DFT results

Within PET-OMat-S (machine-learned potential), WTiCo8Al2 [P3m1, No. 156] is found to have an atomic volume of 12.0 A^3/atom.

Rb2MoOCl5 [I4mm, No. 107] (biaxial ε∥ = +1%, (110) plane) was studied in PBEsol, where its atomic volume equals 26.8 A^3/atom.